Computed values

[LC-ωPBE-D3(BJ)/SMD//B3LYP-D4] the aqueous cleavage of the Y-O bond of Y(OH)2(H2O)-OY(OH)2(H2O) (a cluster model of Y2O3) by acid hydrolysis with H3O⁺, 3 further explicit waters, etchant at 1 mol/L, hydrolysis (remark: this method missed its lab check; the metal has fewer neighbors than in many solids, so may react far more easily than its film; the metal may hold too few waters; ωB97M-V's barriers on metals are below measured ones; forms with a further bridge, which can be much lower, were left out): ΔG‡(25 °C, largest rise from reactants or any earlier minimum) = 38.5 kJ mol⁻¹, log10(k_Eyring/s⁻¹) per bond at 25 °C with 1 mol/L etchant = 6.0
[ωB97M-V/C-PCM//B3LYP-D4] F⁻-induced Ge-Ge bond breaking in Ge(GeH₃)(OH)₂-GeH₃ (a germanium cluster model) in water, no extra explicit waters, [etchant] = 1 mol/L, by an associative mechanism (remark: this method missed its lab check; with so few waters the barrier may be far off; ωB97M-V's barriers for Ge and SiGe are far above those from measured etch rates): ΔG‡(25 °C, largest rise from reactants or any earlier minimum) = 73.6 kJ mol⁻¹, log10(k_Eyring/s⁻¹) per bond at 25 °C with 1 mol/L etchant = -0.1
[ωB97M-V/SMD//B3LYP-D4] aqueous Si(OSiH₃)F₂-OSiH₃ + H₃PO₄ reaction (Si–O cleavage, SiO₂ cluster model), 1 M etchant, no further explicit water, associative pathway, an alternative to the lowest one found (remark: this method missed its lab check): ΔG‡(25 °C, largest rise from reactants or any earlier minimum) = 63.7 kJ mol⁻¹
[ωB97M-V/SMD//B3LYP-D4] Si-N bond-breaking reaction in wet etching of silicon nitride by aqueous F⁻ (cluster model Si(OH)₃-NHSiH₃), associative alternative to the lowest reaction path identified, at 1 M etchant with 4 more explicit waters (remark: this method missed its lab check; ωB97M-V's Si-N barriers are far below those from measured etch rates): ΔG‡(25 °C, largest rise from reactants or any earlier minimum) = 61.5 kJ mol⁻¹
[LC-ωPBE-D3(BJ)/SMD//B3LYP-D4] Si-O bond breaking by F⁻(aq) in SiO₂ modeled as a Si(OSiH₃)F₂-OSiH₃ cluster, 1 further explicit water, etchant at 1 mol/L, associative path (remark: this method missed its lab check; with so few waters the barrier may be far off): ΔG‡(25 °C, largest rise from reactants or any earlier minimum) = 83.9 kJ mol⁻¹, log10(k_Eyring/s⁻¹) per bond at 25 °C with 1 mol/L etchant = -1.9
[LC-ωPBE-D3(BJ)/SMD//B3LYP-D4] aqueous cleavage of the Ge-N bond of Ge(OH)3-NHGeH3 (a cluster model of germanium oxynitride) by water, extra explicit H2O: 3, medium: pure water, mechanism: associative (remark: this method missed its lab check): ΔG‡(25 °C, largest rise from reactants or any earlier minimum) = 56.8 kJ mol⁻¹, log10 of the Eyring rate constant per bond (s⁻¹) in pure water at 25 °C = 2.8
[LC-ωPBE-D3(BJ)/SMD//B3LYP-D4] the aqueous cleavage of the Si-Si bond of Si(SiH3)(OH)2-SiH3 (a cluster model of silicon) by water, 1 further explicit water, in pure water, an alternative to the lowest path found, direct path with no adduct (remark: this method missed its lab check): ΔG‡(25 °C, largest rise from reactants or any earlier minimum) = 131.7 kJ mol⁻¹
[PBE0-D3(BJ)/SMD//B3LYP-D4] oxidative reaction between the HO₂⁻ ion and the Si–H bond of SiH(SiH₃)₂–H (a molecular model of silicon) in aqueous medium, reactants plus 4 explicit H2O, etchant conc. 1 M, multistep oxidative route (remark: this method missed its lab check): ΔG‡(25 °C, largest rise from reactants or any earlier minimum) = 70.2 kJ mol⁻¹, log10(k_Eyring/s⁻¹) per bond at 25 °C with 1 mol/L etchant = 0.5
[LC-ωPBE-D3(BJ)/SMD//B3LYP-D4] Ge-Ge bond cleavage in GeH(GeH₃)(OH)-GeH₃ (a cluster model of germanium) by NH₂O⁻ in aqueous solution, extra explicit waters: 3, etchant: 1 M, mechanism: associative (remark: this method missed its lab check; ωB97M-V's barriers for Ge and SiGe are far above those from measured etch rates): ΔG‡(25 °C, largest rise from reactants or any earlier minimum) = 82.2 kJ mol⁻¹, log10(k_Eyring/s⁻¹) per bond at 25 °C with 1 mol/L etchant = -1.6
[ωB97M-V/C-PCM//B3LYP-D4] cleavage of the Si–O bond of a Si(OH)₂-O unit in the ring cluster Si(OH)₂O(SiH₂O)₃ (modelling SiO₂) by H₂PO₄⁻ in aqueous solution, extra explicit waters: 3, etchant: 1 M, mechanism: associative (remark: this method missed its lab check): ΔG‡(25 °C, largest rise from reactants or any earlier minimum) = 71.6 kJ mol⁻¹, log10(k_Eyring/s⁻¹) per bond at 25 °C with 1 mol/L etchant = 0.2
[DLPNO-CCSD(T)/CBS//B3LYP-D4 plus ωB97M-V/SMD solvation] Si-N cleavage reaction in silicon nitride wet etching by aqueous H₂F₃⁻ (model cluster Si(NH₂)₂(OH)-NH₂), extra explicit waters: 3, etchant: 1 M, mechanism: associative (remark: this method missed its lab check; ωB97M-V's Si-N barriers are far below those from measured etch rates): activation free energy at 25 °C (largest rise from the reactants or any earlier minimum, on or off the pathway) = 27.3 kJ mol⁻¹, log10(k_Eyring/s⁻¹) per bond at 25 °C with 1 mol/L etchant = 8.0
[ωB97M-V/C-PCM//B3LYP-D4] the aqueous cleavage of the Si-Si bond of SiF3-Si(SiH3)2GeH3 (a cluster model of SiGe) by OH⁻, 3 further explicit waters, etchant at 1 mol/L, an alternative to the lowest path found, associative path (remark: this method missed its lab check; rough, as a constrained structure stands in for a saddle): ΔG‡(25 °C, largest rise from reactants or any earlier minimum) = 46.2 kJ mol⁻¹
[ωB97M-V/C-PCM//B3LYP-D4] H₃O⁺-mediated hydrolytic cleavage of the Si–Si bond in the silicon model cluster Si(SiH₃)₃-SiH₃ in aqueous acid, 3 more waters included explicitly, 1 mol dm⁻³ etchant, proceeds dissociatively (remark: this method missed its lab check; probably too high, as the hydronium must stay beside the bond): ΔG‡(25 °C, largest rise from reactants or any earlier minimum) = 207.9 kJ mol⁻¹, log10(k_Eyring/s⁻¹) per bond at 25 °C with 1 mol/L etchant = -23.6
[LC-ωPBE-D3(BJ)/SMD//B3LYP-D4] the aqueous cleavage of the Si-O bond of Si(OSiH3)(OH)2-OSiH3 (a cluster model of SiO2) by water, no further explicit waters, etchant at 1 mol/L, an alternative to the lowest path found, associative path (remark: this method missed its lab check): ΔG‡(25 °C, largest rise from reactants or any earlier minimum) = 144.7 kJ mol⁻¹
[r²SCAN-D4/SMD//B3LYP-D4] Ge-O bond breaking by F⁻(aq) in GeO₂ modeled as a Ge(OGeH₃)₂(OH)-OGeH₃ cluster, associative alternative to the lowest reaction path identified, at 1 M etchant with 3 more explicit waters (remark: this method missed its lab check): ΔG‡(25 °C, largest rise from reactants or any earlier minimum) = 62.7 kJ mol⁻¹
[DLPNO-CCSD(T)/CBS//B3LYP-D4 plus ωB97M-V/SMD solvation] neutral Si–N hydrolysis of SiF₃-N(SiH₃)₂ (Si3N4 cluster model) in water, microsolvated with 1 extra H2O, in neat H2O, associative (via adduct) (remark: this method missed its lab check; ωB97M-V's Si-N barriers are far below those from measured etch rates): ΔG‡(25 °C, largest rise from reactants or any earlier minimum) = 77.2 kJ mol⁻¹, log10 of the Eyring rate constant per bond (s⁻¹) in pure water at 25 °C = -0.7